Relaxed structures from a DFT study of these cases:
- N on O's site with added H near the interface of amorphous Al2O3 on amorphous In3GaZn2O8
- N on O's site near the interface of amorphous Al2O3 on amorphous In3GaZn2O8

They can include metastable forms and reference structures, such as a clean host or a free molecule. Learned potentials proposed many of the starting structures, and made any amorphous part.

A periodic cell (Al52Ga10HIn30NO157Zn20, charge +3, net moment 1 μB), relaxed in HSE06:
271
Lattice="11 0 0 0 11 0 0 0 26.1985" pbc="T T T"
O 0.308 10.029 0.205
O 7.536 9.451 0.253
In 8.234 3.481 0.449
O 5.545 7.175 0.621
In 2.596 3.748 0.665
Zn 6.901 0.198 0.81
Zn 3.582 0.339 0.761
Ga 5.758 5.298 1.04
O 9.264 5.108 1.078
In 3.474 7.461 1.067
O 1.319 7.681 1.131
In 9.383 9.078 1.077
O 6.008 3.162 1.16
O 3.887 5.218 1.405
In 0.12 5.973 1.419
Zn 0.076 2.418 1.607
O 3.272 9.665 1.73
O 9.212 2.236 1.764
O 3.313 2.028 1.92
Zn 1.335 9.687 1.928
O 1.075 3.962 2.292
O 9.48 7.466 2.387
O 5.868 0.113 2.469
O 0.871 0.783 2.579
O 8.878 10.475 2.631
Zn 8.492 5.718 2.742
In 5.353 2.119 2.803
O 6.55 5.649 2.768
O 3.963 7.266 3.127
Zn 4.152 5.207 3.386
Ga 10.354 0.091 3.525
Ga 2.35 1.519 3.462
In 4.332 9.477 3.522
Zn 8.945 2.687 3.596
O 0.576 6.463 3.636
O 0.253 9.418 3.603
O 7.191 1.973 3.933
O 9.53 4.474 4.115
Ga 10.218 7.721 4.086
O 4.723 3.536 4.215
Zn 2.342 7.117 4.233
In 7.319 10.713 4.187
O 3.585 0.383 4.273
O 6.168 8.964 4.253
In 0.684 4.414 4.359
In 6.44 6.922 4.545
O 10.087 1.455 4.702
O 2.635 5.288 4.823
O 1.786 2.557 4.891
O 8.546 7.116 4.976
O 3.001 8.707 5.174
Zn 1.232 9.451 5.298
In 6.44 2.826 5.647
O 6.872 4.926 5.708
O 8.858 10.206 5.683
O 10.871 8.064 5.854
Zn 4.399 0.493 6.011
O 6.424 0.542 6.028
In 3.295 3.803 5.986
In 8.947 5.019 6.067
O 5.207 6.922 6.235
In 9.339 1.011 6.636
Zn 1.291 1.553 6.599
O 4.627 2.374 6.623
O 0.121 4.727 6.6
O 8.28 2.927 6.808
In 8.892 8.428 6.829
O 1.206 10.634 6.759
Zn 0.386 6.599 7.053
In 3.927 8.255 7.052
Zn 5.849 5.453 7.285
O 2.195 3.007 7.618
O 9.307 6.445 7.59
O 4.381 10.287 7.561
O 1.835 7.76 7.804
O 10.819 1.754 7.87
O 7.161 8.8 7.958
In 6.476 10.817 8.027
O 4.202 4.753 8.114
Ga 0.91 9.435 8.093
O 8.373 0.629 8.543
In 4.038 2.632 8.643
In 0.399 3.596 8.591
O 10.191 9.022 8.602
In 7.753 2.834 8.846
O 6.816 4.827 8.946
O 5.937 1.766 9.027
Zn 8.542 5.738 9.197
O 4.336 8.052 9.179
O 9.51 4.044 9.614
O 3.138 1.124 9.686
Zn 2.295 7.573 9.747
O 1.725 9.772 9.713
In 3.869 10.182 9.711
In 6.521 8.163 9.804
In 4.818 5.284 10.031
Zn 1.34 0.679 10.215
O 6.03 10.17 10.226
Ga 10.118 8.159 10.264
In 9.085 0.299 10.438
O 8.478 7.265 10.395
O 1.44 3.89 10.468
O 0.527 7.029 10.579
O 4.409 3.351 10.756
O 10.682 1.51 10.89
O 7.897 2.039 10.943
Zn 5.879 1.968 11.033
O 3.202 6.358 11.045
O 6.001 6.569 11.139
O 9.744 9.596 11.393
Ga 2.743 2.905 11.516
In 9.278 3.419 11.618
In 1.424 5.53 11.827
O 3.705 9.548 11.799
O 2.036 1.282 12.066
Zn 7.907 6.65 12.23
In 4.478 7.556 12.251
Zn 5.614 10.331 12.29
O 5.453 1.147 12.694
Ga 0.35 1.511 12.75
O 8.172 4.765 12.758
O 6.182 8.602 12.797
O 2.652 4.113 12.933
O 10.697 3.218 13.129
Ga 9.909 9.415 13.329
O 10.082 0.363 13.397
In 2.405 9.669 13.375
O 8.734 7.899 13.46
O 0.346 5.841 13.617
O 0.59 8.655 13.76
O 3.319 7.756 13.889
O 5.81 3.625 14.17
Zn 4 4.132 14.236
Ga 6.121 1.726 14.298
Al 7.58 4.143 14.35
Al 10.809 4.383 14.44
O 7.901 2.316 14.475
O 1.36 1.44 14.595
In 7.176 8.676 14.612
N 1.702 0.172 14.734
Al 0.623 7.173 14.742
O 6.47 10.623 14.84
O 9.271 9.796 15.144
In 9.196 0.9 15.295
O 9.315 4.466 15.377
O 7.201 5.641 15.366
O 4.051 5.685 15.673
Al 3.627 7.522 15.683
O 0.917 4.192 15.804
O 3.232 9.419 15.755
H 4.102 9.841 15.796
O 1.918 6.821 15.875
O 10.248 7.162 15.884
O 5.585 7.652 15.889
O 5.361 1.518 16.074
O 3.114 3.354 16.142
Al 1.342 2.467 16.23
Al 8.76 6.165 16.172
Al 5.703 5.799 16.347
Al 2.407 5.104 16.371
Al 6.266 0.067 16.532
O 10.456 2.175 16.486
Al 9.806 8.804 16.477
Al 1.908 10.472 16.507
O 8.123 8.03 16.7
O 7.955 0.296 16.988
Al 4.558 2.786 17.007
O 0.367 9.632 16.971
O 2.057 1.113 17.056
Al 9.501 3.536 17.209
O 5.644 4.17 17.223
O 5.455 9.74 17.373
Al 6.483 8.141 17.484
O 8.784 5.179 17.675
O 7.904 2.856 17.785
O 3.753 7.647 17.767
O 6.48 6.341 17.984
Al 7.132 4.456 18.16
O 2.281 5.249 18.159
O 2.604 10.161 18.237
Al 4.071 9.258 18.382
Al 7.884 1.24 18.461
O 4.158 2.064 18.542
Al 2.5 1.194 18.828
O 1.402 2.659 18.816
Al 0.841 9.598 18.75
Al 2.604 6.853 18.851
O 10.165 3.503 18.971
O 6.384 0.584 19.119
O 1.272 7.944 19.143
Al 1.121 4.365 19.245
O 6.741 8.498 19.224
O 10.123 9.113 19.25
O 9.317 0.938 19.428
O 0.802 0.25 19.526
Al 10.865 1.901 19.517
O 0.023 5.73 19.457
Al 7.148 6.779 19.718
Al 9.371 5.024 19.84
O 7.417 4.725 19.893
Al 10.605 7.424 19.906
Al 5.032 1.538 20.025
O 8.876 6.802 19.963
O 4.467 9.317 20.137
Al 6.317 9.951 20.3
Al 9.444 10.369 20.27
O 3.388 6.689 20.435
O 3.288 0.885 20.466
O 1.857 4.305 20.923
O 5.877 6.372 20.895
O 5.889 2.806 21.007
O 7.924 10.197 21.032
O 0.424 1.939 21.246
Al 4.769 7.74 21.258
O 5.521 0.337 21.365
Al 6.09 4.615 21.362
Al 0.931 0.217 21.48
O 9.789 4.617 21.545
O 2.017 9.8 21.511
Al 3.741 10.451 21.497
O 0.066 7.445 21.611
Al 2.931 5.518 21.669
O 10.384 10.425 21.722
O 6.117 8.779 21.914
Al 1.348 3.094 22.123
O 4.329 4.572 22.233
Al 6.493 1.641 22.347
Al 1.619 8.156 22.378
Al 0.032 5.754 22.474
O 3.567 8.212 22.537
Al 7.489 9.571 22.637
O 8.148 2.289 22.703
O 7.139 4.842 22.846
O 1.807 6.309 22.761
O 2.731 2.435 23.045
Al 8.8 4.128 22.96
O 0.562 4.057 23.315
O 3.927 10.888 23.289
O 1 0.442 23.39
O 8.915 8.897 23.442
Al 10.379 9.989 23.415
O 6.944 0.062 23.52
Al 4.127 3.397 23.547
O 5.551 2.36 23.708
O 9.713 5.876 23.689
O 0.686 8.816 23.845
Al 2.62 0.861 23.881
O 4.947 6.409 24.101
Al 6.504 5.748 24.25
Al 4.089 7.882 24.188
Al 8.587 1.583 24.285
Al 5.362 10.782 24.34
Al 9.185 7.371 24.387
O 9.811 0.318 24.545
O 9.318 3.363 24.607
O 7.498 7.114 24.826
O 5.335 9.074 24.787
Al 0.057 3.801 24.967
O 4.002 3.364 25.326
O 2.761 8.03 25.319
Al 0.497 0.564 25.354
O 2.307 0.574 25.545
Al 5.674 2.549 25.607
O 6.587 4.619 25.613
Al 0.961 8.377 25.606
O 7.454 1.769 25.654
O 5.17 0.728 25.836
O 0.41 2.28 25.847
O 10.21 7.745 25.766
Al 6.503 8.208 25.808
O 1.01 4.889 25.973

A periodic cell (Al52Ga10HIn30NO157Zn20, charge +3, net moment 1 μB), relaxed in HSE06:
271
Lattice="11 0 0 0 11 0 0 0 26.1985" pbc="T T T"
O 0.294 10.033 0.216
O 7.53 9.456 0.252
In 8.224 3.488 0.446
O 5.537 7.178 0.609
In 2.588 3.765 0.662
Zn 6.886 0.198 0.814
Zn 3.556 0.353 0.759
Ga 5.752 5.304 1.039
O 9.255 5.117 1.072
In 3.47 7.471 1.072
O 1.314 7.688 1.132
In 9.376 9.084 1.08
O 5.994 3.17 1.156
O 3.881 5.23 1.405
In 0.113 5.981 1.415
Zn 0.068 2.441 1.615
O 3.262 9.676 1.73
O 9.205 2.251 1.766
O 3.297 2.042 1.917
Zn 1.326 9.685 1.939
O 1.065 3.991 2.289
O 9.482 7.474 2.389
O 5.857 0.126 2.471
O 0.863 0.803 2.58
O 8.873 10.485 2.631
Zn 8.488 5.727 2.74
In 5.341 2.131 2.805
O 6.547 5.665 2.762
O 3.961 7.283 3.13
Zn 4.147 5.222 3.387
Ga 10.347 0.107 3.526
Ga 2.341 1.538 3.469
In 4.326 9.496 3.523
Zn 8.937 2.706 3.599
O 0.576 6.485 3.645
O 0.25 9.436 3.612
O 7.183 1.989 3.931
O 9.528 4.493 4.116
Ga 10.215 7.737 4.093
O 4.716 3.551 4.214
Zn 2.342 7.138 4.246
O 6.167 8.981 4.242
In 7.315 10.731 4.191
O 3.58 0.401 4.271
In 0.683 4.437 4.363
In 6.438 6.942 4.543
O 10.079 1.473 4.7
O 2.636 5.307 4.824
O 1.78 2.581 4.896
O 8.544 7.138 4.979
O 3 8.729 5.184
Zn 1.228 9.471 5.314
In 6.429 2.843 5.645
O 6.868 4.948 5.686
O 8.856 10.227 5.687
O 10.867 8.088 5.862
Zn 4.39 0.5 6.016
O 6.418 0.558 6.027
In 3.292 3.835 6.004
In 8.942 5.046 6.067
O 5.216 6.963 6.245
In 9.332 1.037 6.635
Zn 1.284 1.58 6.609
O 4.613 2.382 6.614
O 0.119 4.758 6.602
O 8.271 2.951 6.801
In 8.894 8.456 6.84
O 1.206 10.661 6.773
Zn 0.386 6.629 7.06
In 3.931 8.289 7.071
Zn 5.86 5.481 7.269
O 2.184 3.031 7.631
O 9.305 6.471 7.594
O 4.382 10.311 7.579
O 1.835 7.791 7.816
O 10.805 1.79 7.871
O 7.169 8.827 7.977
In 6.468 10.837 8.031
O 4.202 4.761 8.067
Ga 0.921 9.473 8.118
O 8.366 0.654 8.541
In 4.03 2.63 8.634
In 0.389 3.634 8.592
O 10.197 9.064 8.623
In 7.754 2.859 8.844
O 6.817 4.844 8.917
O 5.936 1.789 9.015
Zn 8.531 5.768 9.2
O 4.344 8.097 9.208
O 9.503 4.072 9.613
O 3.139 1.116 9.667
O 1.737 9.784 9.747
Zn 2.281 7.618 9.761
In 6.535 8.203 9.832
In 3.888 10.197 9.78
In 4.804 5.304 9.982
Zn 1.347 0.7 10.245
Ga 10.115 8.206 10.287
O 6.045 10.209 10.263
In 9.063 0.317 10.438
O 8.485 7.295 10.4
O 1.406 3.964 10.478
O 0.522 7.087 10.62
O 4.392 3.378 10.727
O 10.657 1.519 10.918
O 7.891 2.068 10.945
Zn 5.864 1.956 11.006
O 3.198 6.378 11.009
O 6.01 6.55 11.091
O 9.729 9.629 11.431
Ga 2.726 3.001 11.507
In 9.295 3.438 11.616
In 1.421 5.601 11.852
O 3.743 9.573 11.909
O 2.019 1.394 12.034
Zn 7.927 6.678 12.227
In 4.51 7.547 12.213
Zn 5.662 10.324 12.41
O 5.45 1.175 12.682
O 6.264 8.539 12.737
Ga 0.351 1.539 12.766
O 8.205 4.797 12.761
O 2.674 4.194 12.935
O 10.69 3.232 13.157
Ga 9.947 9.419 13.364
O 10.18 0.346 13.481
O 8.802 7.882 13.485
In 2.549 9.563 13.592
O 0.364 5.846 13.661
O 3.386 7.575 13.877
O 0.647 8.704 13.856
O 5.84 3.704 14.147
Ga 6.119 1.825 14.241
Zn 4.062 4.319 14.167
Al 7.628 4.175 14.351
N 2.389 0.668 14.473
O 7.907 2.333 14.463
Al 10.849 4.373 14.484
O 1.451 1.572 14.598
In 7.191 8.602 14.604
O 6.47 10.55 14.712
Al 0.654 7.169 14.791
H 3.217 0.964 15
O 9.275 9.783 15.175
In 9.18 0.89 15.306
O 9.33 4.447 15.399
O 7.233 5.647 15.392
O 4.072 5.658 15.714
Al 3.631 7.553 15.707
O 3.074 9.342 15.659
O 0.893 4.181 15.9
O 1.938 6.774 15.905
O 10.271 7.141 15.917
O 5.618 7.632 15.905
O 5.308 1.495 15.967
O 3.091 3.32 16.234
Al 8.784 6.154 16.212
Al 1.349 2.471 16.433
Al 2.424 5.074 16.4
Al 5.723 5.789 16.368
Al 6.179 10.994 16.376
O 10.45 2.125 16.523
Al 9.815 8.778 16.491
Al 1.983 10.254 16.619
O 8.155 8 16.736
O 7.842 0.303 16.913
O 2.056 0.943 16.966
Al 4.574 2.758 16.995
O 0.367 9.592 17.009
Al 9.509 3.518 17.203
O 5.669 4.13 17.224
O 5.498 9.721 17.386
Al 6.513 8.134 17.496
O 8.798 5.152 17.705
O 7.921 2.831 17.796
O 3.765 7.632 17.77
O 6.489 6.318 18.002
Al 7.143 4.425 18.175
O 2.291 5.232 18.186
O 2.635 10.088 18.308
Al 7.842 1.192 18.416
Al 4.134 9.225 18.386
O 4.171 1.963 18.5
O 1.398 2.616 18.584
Al 2.514 1.1 18.776
Al 0.822 9.553 18.801
Al 2.611 6.838 18.854
O 10.201 3.48 18.971
O 6.397 0.555 19.183
Al 1.102 4.326 19.208
O 1.258 7.901 19.157
O 6.751 8.478 19.245
O 10.113 9.085 19.281
O 9.309 0.881 19.353
Al 10.857 1.848 19.428
O 0.817 0.238 19.473
O 0.019 5.699 19.479
Al 7.144 6.758 19.731
Al 9.365 4.998 19.846
O 7.417 4.69 19.907
Al 10.593 7.39 19.922
Al 5.024 1.501 20.029
O 8.87 6.773 19.974
O 4.484 9.293 20.152
Al 6.315 9.937 20.323
Al 9.413 10.351 20.27
O 3.396 6.676 20.436
O 3.266 0.861 20.453
O 1.877 4.238 20.866
O 5.876 6.349 20.903
O 5.866 2.784 21.006
O 0.45 1.937 21.148
O 7.913 10.196 21.064
Al 4.771 7.717 21.279
Al 0.939 0.217 21.445
O 5.491 0.315 21.394
Al 6.081 4.592 21.366
O 1.995 9.775 21.473
Al 3.727 10.422 21.5
O 9.774 4.598 21.553
Al 2.921 5.476 21.631
O 0.041 7.437 21.628
O 10.383 10.443 21.697
O 6.122 8.754 21.939
Al 1.339 3.069 22.097
O 4.32 4.555 22.226
Al 6.476 1.624 22.349
Al 1.611 8.137 22.369
Al 0.014 5.738 22.474
O 3.551 8.219 22.537
O 8.132 2.274 22.703
O 1.798 6.276 22.718
Al 7.484 9.559 22.664
O 7.128 4.826 22.851
O 2.721 2.425 23.032
Al 8.782 4.104 22.96
O 0.986 0.452 23.342
O 0.554 4.03 23.295
O 3.899 10.87 23.295
O 8.932 8.904 23.443
Al 10.395 10.004 23.394
O 6.935 0.057 23.537
Al 4.114 3.386 23.543
O 5.537 2.346 23.71
O 9.715 5.867 23.702
O 0.695 8.823 23.839
Al 2.595 0.854 23.87
O 4.948 6.418 24.074
Al 6.501 5.754 24.244
Al 4.083 7.886 24.187
Al 8.568 1.569 24.287
Al 5.341 10.785 24.342
Al 9.19 7.373 24.385
O 9.813 0.321 24.54
O 9.308 3.352 24.602
O 7.496 7.125 24.812
O 5.325 9.078 24.791
Al 0.048 3.8 24.955
O 3.989 3.366 25.322
O 2.755 8.023 25.319
Al 0.473 0.569 25.379
O 2.28 0.564 25.532
Al 5.659 2.546 25.61
O 6.583 4.63 25.611
Al 0.957 8.382 25.607
O 7.441 1.768 25.659
O 5.148 0.731 25.839
O 10.21 7.747 25.765
Al 6.499 8.213 25.804
O 0.398 2.286 25.852
O 1 4.893 25.958

A periodic cell (Al52Ga10HIn30NO157Zn20, charge +2), relaxed in HSE06:
271
Lattice="11 0 0 0 11 0 0 0 26.1985" pbc="T T T"
O 0.3 10.03 0.209
O 7.534 9.454 0.256
In 8.231 3.481 0.445
O 5.547 7.187 0.633
In 2.595 3.752 0.673
Zn 6.889 0.197 0.811
Zn 3.568 0.345 0.758
Ga 5.758 5.307 1.044
O 9.266 5.106 1.08
In 3.473 7.47 1.069
O 1.316 7.682 1.128
In 9.38 9.078 1.082
O 5.997 3.159 1.161
O 3.887 5.224 1.408
In 0.121 5.972 1.427
Zn 0.073 2.417 1.618
O 3.267 9.672 1.735
O 9.206 2.241 1.769
O 3.306 2.03 1.925
Zn 1.33 9.69 1.934
O 1.074 3.964 2.3
O 9.486 7.466 2.391
O 5.869 0.118 2.473
O 0.872 0.788 2.595
O 8.883 10.473 2.64
Zn 8.497 5.713 2.749
In 5.349 2.122 2.812
O 6.555 5.655 2.767
O 3.958 7.274 3.129
Zn 4.151 5.212 3.393
Ga 10.355 0.088 3.543
Ga 2.353 1.527 3.479
In 4.33 9.483 3.529
Zn 8.941 2.691 3.602
O 0.582 6.466 3.638
O 0.262 9.42 3.616
O 7.187 1.978 3.941
O 9.534 4.478 4.119
Ga 10.223 7.723 4.094
O 4.724 3.545 4.221
Zn 2.345 7.126 4.25
O 6.172 8.969 4.246
In 7.322 10.72 4.198
O 3.599 0.393 4.277
In 0.69 4.419 4.373
In 6.451 6.928 4.548
O 10.081 1.461 4.707
O 2.642 5.295 4.829
O 1.793 2.568 4.907
O 8.553 7.124 4.981
O 3.007 8.717 5.184
Zn 1.233 9.453 5.326
In 6.434 2.829 5.658
O 6.881 4.934 5.69
O 8.874 10.207 5.682
O 10.878 8.064 5.858
Zn 4.408 0.482 6.028
O 6.442 0.545 6.044
In 3.301 3.834 6.026
In 8.955 5.021 6.076
O 5.215 6.938 6.236
In 9.327 1.018 6.644
Zn 1.292 1.569 6.617
O 4.615 2.366 6.618
O 0.131 4.743 6.596
O 8.274 2.937 6.808
In 8.906 8.438 6.847
O 1.217 10.648 6.78
Zn 0.395 6.612 7.07
In 3.946 8.274 7.074
Zn 5.874 5.47 7.274
O 2.19 3.019 7.644
O 9.315 6.448 7.598
O 4.4 10.288 7.576
O 1.849 7.777 7.811
O 10.803 1.792 7.852
O 7.18 8.8 7.979
O 4.212 4.744 8.061
Ga 0.942 9.461 8.13
In 6.483 10.815 8.056
O 8.386 0.635 8.562
In 4.033 2.606 8.645
In 0.399 3.606 8.624
O 10.216 9.032 8.606
In 7.768 2.839 8.857
O 6.823 4.825 8.917
O 5.947 1.778 9.017
Zn 8.536 5.747 9.207
O 4.362 8.07 9.199
O 3.149 1.067 9.639
O 9.507 4.052 9.623
Zn 2.288 7.6 9.76
In 6.544 8.194 9.85
O 1.75 9.748 9.764
In 3.91 10.162 9.804
In 4.804 5.287 9.986
Zn 1.383 0.673 10.293
Ga 10.121 8.181 10.274
O 6.057 10.201 10.253
O 8.488 7.276 10.395
In 9.098 0.32 10.475
O 1.42 3.965 10.486
O 0.522 7.053 10.593
O 4.39 3.356 10.72
O 10.703 1.517 10.918
Zn 5.867 1.913 11.003
O 7.899 2.053 10.954
O 3.203 6.367 11.003
O 6.012 6.532 11.094
O 9.733 9.597 11.409
Ga 2.73 3.007 11.534
In 9.305 3.414 11.634
In 1.426 5.606 11.866
O 3.761 9.542 11.918
O 2.063 1.387 12.054
Zn 7.923 6.672 12.231
In 4.513 7.518 12.236
Zn 5.636 10.309 12.525
O 5.439 1.179 12.691
O 6.266 8.514 12.745
Ga 0.398 1.52 12.829
O 8.206 4.793 12.754
O 2.677 4.21 12.94
O 10.696 3.23 13.157
O 10.08 0.358 13.387
Ga 9.928 9.415 13.352
O 8.792 7.871 13.484
In 2.508 9.513 13.589
O 0.337 5.859 13.65
O 0.603 8.658 13.813
O 3.346 7.534 13.869
O 5.823 3.74 14.139
Ga 6.102 1.875 14.234
Zn 4.01 4.279 14.251
Al 7.617 4.202 14.351
O 7.892 2.36 14.45
Al 10.811 4.395 14.465
O 1.299 1.506 14.584
In 7.195 8.581 14.622
N 2.119 0.348 14.687
H 3.069 0.721 14.685
O 6.449 10.525 14.689
Al 0.63 7.171 14.798
O 9.263 9.795 15.157
In 9.179 0.906 15.267
O 9.311 4.486 15.392
O 7.221 5.677 15.386
O 4.059 5.69 15.741
Al 3.611 7.564 15.718
O 3.121 9.31 15.692
O 0.896 4.188 15.847
O 1.913 6.772 15.914
O 10.261 7.169 15.937
O 5.616 7.645 15.911
O 5.318 1.509 15.953
O 3.112 3.344 16.125
Al 1.301 2.442 16.179
Al 8.773 6.183 16.218
Al 6.178 0 16.348
Al 2.409 5.084 16.399
Al 5.714 5.812 16.37
Al 2 10.455 16.428
O 10.409 2.173 16.479
Al 9.825 8.825 16.498
O 8.144 8.028 16.734
O 7.84 0.323 16.887
O 0.384 9.681 16.923
Al 4.561 2.771 16.966
O 1.965 1.105 17.068
Al 9.492 3.528 17.221
O 5.66 4.147 17.209
O 5.51 9.746 17.389
Al 6.498 8.152 17.5
O 8.786 5.17 17.705
O 7.897 2.849 17.796
O 3.78 7.647 17.787
O 6.486 6.33 18.005
Al 7.127 4.444 18.175
O 2.305 5.235 18.19
O 2.628 10.19 18.222
Al 4.088 9.28 18.326
Al 7.85 1.204 18.398
O 4.178 2.016 18.492
Al 0.854 9.611 18.683
Al 2.497 1.175 18.8
Al 2.613 6.859 18.847
O 1.416 2.647 18.873
O 10.166 3.489 18.976
O 1.276 7.956 19.113
O 6.403 0.579 19.173
O 6.757 8.488 19.245
O 10.118 9.102 19.187
Al 1.132 4.355 19.256
O 9.312 0.902 19.351
O 0.029 5.724 19.445
O 0.796 0.227 19.531
Al 10.861 1.883 19.503
Al 7.154 6.773 19.729
Al 9.377 5.02 19.829
O 7.412 4.721 19.909
Al 10.618 7.425 19.878
Al 5.032 1.532 20.008
O 8.885 6.797 19.969
O 4.473 9.327 20.117
Al 9.444 10.351 20.23
Al 6.322 9.962 20.288
O 3.375 6.694 20.444
O 3.29 0.895 20.452
O 1.841 4.313 20.947
O 5.872 6.376 20.903
O 5.863 2.815 21.005
O 7.933 10.194 21.027
Al 4.764 7.755 21.239
O 0.398 1.92 21.252
O 5.511 0.343 21.383
Al 6.082 4.619 21.365
Al 0.926 0.2 21.452
O 9.788 4.616 21.542
O 2.032 9.804 21.524
Al 3.75 10.466 21.48
O 0.085 7.441 21.586
Al 2.924 5.525 21.683
O 10.385 10.395 21.692
O 6.11 8.789 21.92
Al 1.327 3.082 22.12
Al 6.477 1.65 22.336
O 4.319 4.576 22.25
Al 1.624 8.153 22.375
Al 0.032 5.754 22.465
O 3.568 8.192 22.538
Al 7.492 9.576 22.627
O 8.133 2.293 22.697
O 1.799 6.308 22.781
O 7.133 4.843 22.852
O 2.712 2.419 23.045
Al 8.797 4.128 22.955
O 0.55 4.045 23.32
O 3.919 10.88 23.29
O 0.975 0.418 23.39
O 8.917 8.902 23.438
Al 10.386 9.996 23.397
O 6.953 0.069 23.526
Al 4.109 3.384 23.547
O 5.54 2.355 23.71
O 9.713 5.884 23.68
O 0.678 8.806 23.841
Al 2.599 0.838 23.871
O 4.945 6.409 24.137
Al 4.089 7.884 24.189
Al 8.558 1.567 24.274
Al 6.503 5.749 24.256
Al 5.36 10.785 24.332
Al 9.187 7.379 24.381
O 9.796 0.315 24.539
O 9.304 3.363 24.605
O 7.5 7.118 24.826
O 5.335 9.078 24.788
Al 0.045 3.795 24.97
O 3.993 3.361 25.328
O 2.761 8.042 25.322
Al 0.478 0.563 25.354
O 2.291 0.573 25.541
Al 5.662 2.543 25.611
O 6.591 4.627 25.624
Al 0.956 8.378 25.604
O 7.442 1.769 25.656
O 5.16 0.724 25.835
O 10.205 7.746 25.767
Al 6.501 8.21 25.806
O 0.39 2.274 25.854
O 1.004 4.88 25.978
